Calculated properties

transition-state theory on rev-vdW-DF2//r²SCAN+rVV10 gives pentakis(dimethylamido)tantalum adsorbed on clean (0001) surface of cobalt (0.84 nm² supercell) (remark: this method missed its lab check on desorption; crowded by its periodic images) an Arrhenius E<sub>des</sub> for intact molecular desorption at 250 °C of 1.16 eV, a log10 of the first-order rate constant for molecular desorption in s⁻¹ at 150 °C of 4.7, a log10 of the first-order rate constant for molecular desorption in s⁻¹ at 250 °C of 7.4, a log10 of the first-order rate constant for molecular desorption in s⁻¹ at 350 °C of 9.2 and a log10 of the first-order rate constant for molecular desorption in s⁻¹ at 450 °C of 10.4.

ωB97M-V/SMD//B3LYP-D4 predicts that H<sub>3</sub>PO<sub>4</sub>-mediated aqueous Si–O bond hydrolysis in the Si(NHSiH<sub>3</sub>)<sub>2</sub>(OH)-OSiH<sub>3</sub> cluster model of SiO_xN_y (3 added explicit waters, c(etchant) = 1 mol/L, along the associative path) (remark: this method missed its lab check) has an IM3 adduct electronic energy (vs. free reactants) of -21.7 kJ/mol, an electronic energy ΔE of transition state 4 (Si–O bond rupture) referenced to the free reactants of -15.2 kJ/mol and a ΔE<sub>el</sub>(separated reactants → product complex) of -35.7 kJ/mol.

r2SCAN predicts that an O atom (bonded to 2 In, 1 Ga and 1 Zn; 3.99 Å from the defect) at an O vacancy holding one H (charge -1; as H on metal; the missing O was bonded to 2 In and 1 Zn; nearest metals In at 1.7 Å, In at 2.1 Å, Zn at 2.1 Å, In at 3.4 Å and In at 3.5 Å) in amorphous In-Ga-Zn oxide (In:Ga:Zn = 4:2:3) (remark: such values missed their lab check; a learned potential made the glass; metals trap two of the electrons, and in HSE06 such forms are almost never as stable as charge +1; the sign means little, as η is near 1) has a ¹⁷O quadrupole coupling constant (C_Q) of 1.72 MHz and a quadrupole asymmetry parameter η of 0.96.

HSE06 on r²SCAN geometries gives an O atom (bonded to 2 In and 1 Ga at 1.88 to 2.16 Å) in amorphous In-Ga oxide (In:Ga = 2:1) (defect-free, quenched sample 1) (remark: such values missed their lab check; a learned potential made the glass) a ¹⁷O quadrupole coupling constant (C_Q) of 5.53 MHz.

r2SCAN gives substitutional Ir on the Ru site in amorphous Ru<sub>37</sub>Ta<sub>37</sub>N<sub>26</sub> (averaged over sites) (remark: not checked against measurements; a learned potential made the glass; only 2 sites gave a value) a substitution energy relative to bulk Ir and bulk Ru of -0.42 eV.

r2SCAN gives Au incorporated on the Si sublattice in 3C-carborundum a nearest-neighbor Au-C distance (charge state +1) of 2.10 angstrom, an off-center distance of the Au dopant, charge state +1 of 0.01 angstrom, a nearest-neighbor Au-C distance (charge state 0) of 2.13 angstrom, an off-center distance of the Au dopant, charge state 0 of 0.01 angstrom, a nearest-neighbor Au-C distance (charge state -1) of 2.13 angstrom and an off-center distance of the Au dopant, charge state -1 of 0.01 angstrom.

RPBE//rev-vdW-DF2 gives the fragmentation of surface-bound AlCp(N(CH<sub>3</sub>)<sub>2</sub>)2 into Al(N(CH<sub>3</sub>)<sub>2</sub>)2 and cyclopentadienyl adsorbates on the aluminum/iridium-terminated (110) facet of IrAl (remark: the barrier may be too low, as DFT didn't follow the whole path) an activation energy (E<sub>a</sub>) relative to the adsorbed reactant state of 0.43 eV and an energy of the activated complex relative to the reactant in the gas phase of -0.85 eV.

ωB97M-V//ωB97X-D3(BJ) predicts that the electron-attachment-induced cleavage of vapor-phase MoO<sub>2</sub>Cl(NH<sub>2</sub>) into neutral MoOCl(NH<sub>2</sub>) and the atomic oxygen anion (remark: not checked against measurements; unsure, as CCSD(T) disagrees; a ground state's spin is unsure) has a thermochemical onset at 0 K of 4.70 eV.

HSE06+rVV10 on r²SCAN+rVV10 geometries gives single W atom on freestanding 1T-TiS<sub>2</sub> monolayer with one S vacancy in the top S layer (remark: the same calculation in r2SCAN+rVV10 missed its lab check) a depth of the deepest binding site below the free-atom energy (positive if bound) of 6.15 eV and a ΔE<sub>min</sub> (ref. adatom on pristine sheet) of -0.87 eV.

LDA predicts that WSe<sub>2</sub> (4 layers, stacked AbA BcB CaC AbA) (registry given bottom first, anions in caps) (remark: not checked against measurements) has a calculated electronic band gap of 1.00 eV.

r2SCAN gives interstitial H in amorphous In-Ga-Zn-O with an In:Ga:Zn atomic ratio of 4:1:1 (OH species in charge state +1, O–Ga bond length 1.92 Å, O–In bond length 2.08 Å, nonbonded H···O 1.96 Å to the next O) (remark: a learned potential made the glass; this method's wavenumbers just missed their lab check) a harmonic vibrational frequency of the O-H stretch of 3425 cm⁻¹, an O–H bond distance of 0.980 angstrom and a Bader net charge on hydrogen of 0.62 e.

a collision-limit estimate on PBE0-D3(BJ) gives the gas-phase reaction SiH2(NMe2)2 → SiH2(NMe2) + NMe2 (remark: not checked against measurements) an upper bound on log10(k∞/s⁻¹) at 200 °C of -20.2, an upper bound on log10(k∞/s⁻¹) at 300 °C of -13.1 and an upper bound on log10(k∞/s⁻¹) at 400 °C of -8.2.

PBEsol on HSE06 geometries gives the F interstitial in monoclinic InGaZnO<sub>4</sub> (indium gallium zinc oxide) (P2/m) (Ga and Zn ordered in rows, charge +2, spin 3/2, about Cs symmetry, nucleus: O with 1 Ga at 1.90 Å and 2 Zn at 1.98 to 2.02 Å, 6.61 Å from the atom with the most spin, mean of 2 alike) an a<sub>iso</sub>(¹⁷O) of -10.8 MHz, a ¹⁷O dipolar hyperfine coupling T (A∥ = a<sub>iso</sub> + 2T) of -14.7 MHz, a ¹⁷O C<sub>Q</sub> of -3.78 MHz and a net unpaired spin inside the atomic Voronoi polyhedron of 0.281 electrons.

HSE06 ΔSCF on r²SCAN+rVV10 geometries predicts that a C atom (bonded to 3 H and C) of intact adsorbed butanal on a-Si<sub>3</sub>N<sub>4</sub> with 4.3 NH<sub>2</sub>/nm² and 4.3 NH/nm² (adsorbate coverage of 0.86 per nm²) (remark: its lab check passed, but had no case like this; one small patch, and a learned potential made the glass; the surface is metastable, as it has a lower form; at best metastable, as a reacted form is lower) has a C 1s binding energy (referenced to the vacuum level of the adsorbate-free surface, calibrated to one measured line) of 289.71 eV.

transition-state theory on r²SCAN+rVV10 (no better than guessing on published processes) gives the initial uptake of HfCl4 after the inhibitor trimethoxy(propyl)silane (100 Pa; a full layer wherever it stays) on Cu(111) (clean) vs. a-TiO<sub>2</sub> (4.1 OH nm⁻²) (p<sub>precursor</sub> = 10 Pa) (remark: this method missed its lab check on sticking probabilities; first steps on ideal surfaces, not a film's selectivity; one patch of a glass that a learned potential made; the limits are for a further step that takes 1 s or no time; this approach missed its lab check on selectivity; uptake on TiO2 is rough) a lower limit of log10 r<sub>uptake</sub>(Cu(111)) − log10 r<sub>uptake</sub>(TiO<sub>2</sub>) at 150 °C of -2.8, a lower limit of log10 r<sub>uptake</sub>(Cu(111)) − log10 r<sub>uptake</sub>(TiO<sub>2</sub>) at 250 °C of -4.5, a lower limit of log10 r<sub>uptake</sub>(Cu(111)) − log10 r<sub>uptake</sub>(TiO<sub>2</sub>) at 350 °C of -5.6, an upper limit of log10 of the uptake rate on Cu(111) over that on TiO<sub>2</sub> at 150 °C of 0.3, an upper limit of log10 of the uptake rate on Cu(111) over that on TiO<sub>2</sub> at 250 °C of 1.0 and an upper limit of log10 of the uptake rate on Cu(111) over that on TiO<sub>2</sub> at 350 °C of 1.6.

r²SCAN on HSE06 geometries predicts that Ga on Si's site next to N on O's site in alpha-quartz SiO2 (P3221) (charge 0, spin 1, about C1 symmetry, nucleus: N with 1 Si at 1.77 Å and 1 Ga at 2.00 Å, part of the defect and with the most spin) has a ¹⁴N nuclear quadrupole coupling constant of -4.85 MHz and a net unpaired spin inside the atomic Voronoi polyhedron of 1.783 electrons.

r²SCAN+rVV10//rev-vdW-DF2 gives the reaction RhCp(CO)2(g) + 2 Al(CH3)2Cl(g) → RhAl(s) + Al(CH3)Cl2(g) + CpH(g) + 3/2 C2H2(g) + 2 CO(g) + 5/2 H2(g) (remark: this method missed its lab check, putting depositions too far uphill) a reaction energy (electronic) of 4.52 eV, a reaction free energy ΔG(T = 200 °C, p<sub>i</sub> = 1 bar for each gas) of 1.06 eV, a reaction free energy ΔG(T = 300 °C, p<sub>i</sub> = 1 bar for each gas) of 0.47 eV and a reaction free energy ΔG(T = 400 °C, p<sub>i</sub> = 1 bar for each gas) of -0.12 eV.

HSE06 (partly with r²SCAN force constants) + T-matrix and Boltzmann transport gives B incorporated on the Ga sublattice in GaAs (gallium(III) arsenide) (neutral defects at 1e20 cm⁻³) (remark: the same calculation in r2SCAN missed its lab check) an average phonon-defect relaxation rate 1/τ at 0.5 THz, mass mismatch only of 0.0072 ns⁻¹, an average phonon-defect relaxation rate 1/τ at 1 THz, mass mismatch only of 0.13 ns⁻¹, an average phonon-defect relaxation rate 1/τ at 1.5 THz, mass mismatch only of 0.76 ns⁻¹, an average phonon-defect relaxation rate 1/τ at 2 THz, mass mismatch only of 4.1 ns⁻¹, an average phonon-defect relaxation rate 1/τ at 3 THz, mass mismatch only of 36 ns⁻¹ and an average phonon-defect relaxation rate 1/τ at 4 THz, mass mismatch only of 14 ns⁻¹.

PBEsol gives tantalum at the [1-10] tilt Σ11 (113) symmetric coincidence-site-lattice grain boundary in FCC Rh (areal solute density 1/0.84 nm⁻²) (remark: only its sign in r2SCAN was checked against measurements) an effect of solute on work of separation, per solute atom, Rice-Wang (positive = cohesion-enhancing, negative = embrittling), without solute rearrangement to other surface sites of -0.01 eV.

PBEsol on r²SCAN geometries gives silver on the copper sublattice at the γ<sub>us</sub> configuration for (110) slip by 1/2[1-10] in cubic Cu (copper) (Fm-3m) (remark: not checked against measurements) a segregation energy at the site closest to the fault plane (negative = bound) of -0.033 eV.

HSE06 predicts that interstitial Mn in MgO (Fm-3m) has a nearest-neighbor Mn-O distance (charge state +3) of 1.85 angstrom, a nearest-neighbor Mn-O distance (charge state +2) of 1.82 angstrom, a nearest-neighbor Mn-O distance (charge state +1) of 1.83 angstrom and a nearest-neighbor Mn-O distance (charge state 0) of 1.83 angstrom.

r²SCAN+rVV10 predicts that the α-Al<sub>2</sub>O<sub>3</sub>(0001)-supported Ir_2 cluster (bare support) (lowest-energy 3D or upright configuration) (remark: the heaped form may be barely stable, or a saddle) has a shortest intracluster Ir–Ir distance of 2.24 angstrom, a nearest-neighbour distance to surface O of 2.12 angstrom, a Bader charge transfer from the cluster to the support (positive when the cluster loses electrons) of -0.22 e, a cluster-projected net spin moment, Hirshfeld scheme of 2.0 Bohr magnetons and a cluster–support adhesion energy, E<sub>adh</sub> (gas-phase cluster fixed in the adsorbed geometry as reference, positive for binding) of 2.67 eV.

rev-vdW-DF2 gives solid Ga(C11H24NOS)3 (C11H24NOS has SMILES CCN(CC)CC([O-])CSC(C)(C)C) (P-1 molecular crystal with 2 formula units in the primitive unit cell) a volumetric mass density of 1.199 g/cm3.

PBEsol gives Mn at the coincidence interface of Mo(110) with Ta-terminated WC-type TaN(0001) (one solute atom per 1.05 nm², matched at 15:14 surface cells, rotated by 0.4°, TaN strained by 1.4% and -0.7%) (remark: not checked against measurements; an idealized interface, with no sites tried inside the TaN) an E<sub>seg</sub>,min (from a bulk Mo substitutional site, negative if bound) of -0.15 eV.

PBEsol on r²SCAN geometries gives an extra Ga atom in amorphous SiOₓ with x = 1.5 (charge +1, mean over cells) (remark: not checked against measurements; the glass is a bond-switching model) a migration barrier over 10 Å from the lowest-energy site of 0.72 eV.

HSE06+D3(BJ)//r²SCAN+rVV10 predicts that a 2-atom Al cluster on Si(111), with one H on each top Si atom (lowest form found, unreacted with the surface) (remark: the same calculation in r2SCAN+rVV10 missed its lab check; rests on an intact structure that is metastable against reacting with the surface; the program warned about an electronic state) has a binding energy per atom relative to isolated adatoms (positive = bound) of 0.34 eV and an energy required to detach a single atom from the cluster onto the bare surface as an isolated adatom of 0.68 eV.

DD-PBE0 on HSE06 geometries predicts that the H interstitial adjacent to the H interstitial in rutile titania (P4<sub>2</sub>/mnm) (charge +1, spin 1/2, about C1 symmetry, nucleus: Ti with 6 O at 1.87 to 2.03 Å, 2.87 Å from the atom with the most spin) (remark: hardly checked against measurements for such a metal; this charge is never the stable one; much of the isotropic part may be the PAW potential's error; the orbital term is left out, and may be large) has a ⁴⁷Ti isotropic hyperfine coupling constant of 3.48 MHz.

r²SCAN+rVV10 gives the reaction SiMe3Cl → SiC3H9* + Cl* (SiMe3Cl = chlorotrimethylsilane) on clean (110) surface of tungsten (1.13 nm² supercell) (remark: not checked against measurements) a reaction energy from the separated reactants to the adsorbed products, with the surface annealed of -2.56 eV.

a collision-limit estimate on CCSD(T)//PBE0-D3(BJ) with Lindemann falloff predicts that the gas-phase reaction MoHCp(CO)3 → MoCp(CO)3 + H (remark: not checked against measurements) has a log10 of the upper-bound rate coefficient in s⁻¹ (300 °C, 100 Pa N<sub>2</sub> buffer gas) of -9.9.

LAK on r²SCAN geometries predicts that a Zn atom (bonded to 4 O; 2.68 Å from the defect) at an O vacancy holding one H (charge +1; as H on metal; the missing O was bonded to 1 In and 3 Zn; nearest metals Zn at 1.7 Å, In at 2.1 Å, Zn at 2.2 Å, Zn at 2.5 Å and Zn at 3.1 Å) in amorphous In-Zn-O with In:Zn = 1:3 (remark: such values missed their lab check; a learned potential made the glass) has a C_Q(⁶⁷Zn) of 15.1 MHz.

RPBE on rescaled PBEsol geometries gives the open [1-100] step on the (0001) surface of hexagonal Ru (ruthenium metal) (P6<sub>3</sub>/mmc) (non-reconstructed (11-28) vicinal with single-height steps separating terraces of width 5.4 Å, per-step average over the alternating pair) (remark: the same calculation in r2SCAN+rVV10 missed its lab check) an energy to form one repeat length of step edge of 1031 meV and a step line energy of 218.2 meV/Å.

harmonic transition-state theory on rev-vdW-DF2 predicts that the SiBrI<sub>2</sub>(a) → SiBrI(a) + I(a) step on the C49-TiSi<sub>2</sub>(021) slab terminated by Si (bulk cell with a < c < b) (remark: this method missed its lab check on barriers; the surface itself rearranges; further bonds break past the saddle) has a log10 of the reverse rate constant in s⁻¹ at 300 °C, per site at unit coverages of 5.6.